Computed values

LDA run on monoclinic NbSe2Br2 (C2/m, monoclinic), 2D slab, 2 layers thick finished: effective mass of electrons = 1.14 m0
PBEsol run on monoclinic Zn3SiGe2P6 (C2, monoclinic) finished: effective mass of electrons = 0.18 m0
N12 run on Cd2Zn3S4Se (I-4m2) finished: effective mass of electrons = 0.16 m0
rVV10 run on monoclinic RhTeBr (C2/m, monoclinic), 2D slab, 1-layer finished: effective mass of electrons = 0.37 m0
HSE06+D3 run on monoclinic LiH3S2 (C2/m, monoclinic) finished: effective mass of electrons = 0.51 m0
PBEsol run on α-WO3 (P4/nmm, tetragonal) (remark: doubtful) finished: effective mass of electrons = 0.24 m0 [observed: WO3 (P21/c): electron mass 0.9 m_e (298 K, approximate value)]
HSE06 run on monoclinic Zn2Ge2P3As (C2, monoclinic) (remark: doubtful) finished: effective mass of electrons = 0.35 m0
PBEsol+D3(BJ) run on triclinic MgZn5Ge3O12 (P1, triclinic) finished: effective mass of electrons = 0.30 m0
GAM run on monoclinic RbCaBrI2 (P21/m, monoclinic) finished: effective mass of electrons = 0.35 m0
SG4 run on rhombohedral Po2Bi2S (R-3m, rhombohedral), 2D slab, 2 layers thick finished: effective mass of electrons = 0.04 m0
r2SCAN run on hexagonal Hf2N2Se (P63/mmc, hexagonal) finished: effective mass of electrons = 0.42 m0
mBEEF run on post-perovskite CaSnO3 finished: effective mass of electrons = 0.37 m0
HSE06 run on triclinic LiInF3 (P-1, triclinic) finished: effective mass of electrons = 0.82 m0
PBEsol run on tetragonal FrK2NbO4 (I-42m, tetragonal) finished: effective mass of electrons = 0.51 m0
r2SCAN run on orthorhombic Rb3TaS2Se2 (Fmm2, orthorhombic) finished: effective mass of electrons = 1.06 m0
LDA run on orthorhombic FrCuO (Cmcm, orthorhombic) finished: effective mass of electrons = 1.17 m0
HSE06 run on monoclinic TiSnPtS6 (Cm, monoclinic) (remark: doubtful) finished: effective mass of electrons = 0.72 m0
r2SCAN+D3(BJ)-ATM run on hexagonal RbCaCO3F (P-6m2, hexagonal) finished: effective mass of electrons = 0.57 m0
PBEsol run on orthorhombic BaInGaO4 (Imma, orthorhombic) finished: effective mass of electrons = 0.28 m0
EV93 run on orthorhombic CsRbAuP (Ama2, orthorhombic) finished: effective mass of electrons = 0.49 m0
PBEsol run on monoclinic CdZn3SeTe3 (Cm, monoclinic) finished: effective mass of electrons = 0.08 m0
PBEsol run on monoclinic TaNbSnO6 (C2, monoclinic) (remark: doubtful) finished: effective mass of electrons = 1.49 m0
rVV10 run on monoclinic TiGeTe6 (C2/m, monoclinic), 2D slab, 2 layers thick finished: effective mass of electrons = 0.12 m0
PBEsol run on KNaPH (P3m1) finished: effective mass of electrons = 0.27 m0